With r2SCAN+rVV10, we obtain for a C atom (in C2H6Ga; bonded to 3 H and Ga, and to Ta of the surface) of the adsorbed product of the step GaMe3 → GaMe2* + Me* on bare Ta(110) (coverage 0.81 per nm²) (remark: the product may have lower forms) a minimum bond distance r_min(C–H) of 1.09 Å, a C-H bond length (max) of 1.13 Å, an interatomic distance between bonded C and Ga atoms of 2.11 Å, a C–Ta bond length to the surface of 2.42 Å and a vertical distance above the highest heavy atom of the adsorbate-free surface of 2.7 Å.
Calculations on a C atom (in C4H11N2Zr; bonded to 3 H and N; one of 3 alike) of the adsorbed product of the step O-Zr(NMe2)3* → O-Zr(NMe2)(NMeCH2)* + HNMe2 (earlier: Zr(NMe2)4 binds at O-H and loses NMe2 as HNMe2) on OH-terminated m-ZrO2(-111) (4.5 bridging OH nm⁻²) (at a coverage of 0.75/nm²) with r2SCAN+rVV10 (remark: the product may have lower forms) yield a minimum bond distance r_min(C–H) of 1.09 Å, a C-H bond length (max) of 1.10 Å, an interatomic distance between bonded C and N atoms of 1.46 Å and a vertical distance above the highest heavy atom of the adsorbate-free surface of 1.6 Å.
With r2SCAN+rVV10, we obtain for a C atom (bonded to 2 H and 2 C) of intact adsorbed CpH on clean (110) surface of molybdenum (at a coverage of 0.89/nm²) a minimum bond distance r_min(C–H) of 1.10 Å, a C-H bond length (max) of 1.11 Å, an internuclear distance of the carbon-carbon bond of 1.52 Å and a vertical distance above the highest heavy atom of the adsorbate-free surface of 2.6 Å.
Calculations on a C atom (bonded to 3 H and O) of intact adsorbed Hf(MeCp)2Me(OMe) on amorphous SiO2 with 4.1 F atoms/nm² (at a coverage of 0.69/nm²) with r2SCAN+rVV10 (remark: one small patch, and a learned potential made the glass; the surface is metastable, as it has a lower form; partly dissociated, with a bond stretched by over 18%) yield a minimum bond distance r_min(C–H) of 1.08 Å, a C-H bond length (max) of 1.09 Å, an interatomic distance between bonded C and O atoms of 1.43 Å and a vertical distance above the highest heavy atom of the adsorbate-free surface of -0.4 Å.
Calculations on a C atom (in C2H6N; bonded to 3 H and N; one of 2 alike) of the adsorbed product of the step SiMe3(NMe2) → SiMe3* + NMe2* on bare InAs(110) (coverage 0.64 per nm²) with r2SCAN+rVV10 (remark: the product may have lower forms) yield a minimum bond distance r_min(C–H) of 1.09 Å, a C-H bond length (max) of 1.10 Å, an interatomic distance between bonded C and N atoms of 1.45 Å and a vertical distance above the highest heavy atom of the adsorbate-free surface of 2.5 Å.
Calculations on a C atom (in a molecule with no bond to the surface; bonded to 3 H and N; one of 2 alike) of intact adsorbed SiMe3(NMe2) on a-Si3N4 with 4.3 NH2 sites and 4.3 NH sites per nm² of surface (at a coverage of 0.86/nm²) with r2SCAN+rVV10 (remark: one small patch, and a learned potential made the glass; the surface is metastable, as it has a lower form) yield a minimum bond distance r_min(C–H) of 1.09 Å, a C-H bond length (max) of 1.10 Å, an interatomic distance between bonded C and N atoms of 1.46 Å and a vertical distance above the highest heavy atom of the adsorbate-free surface of 1.2 Å.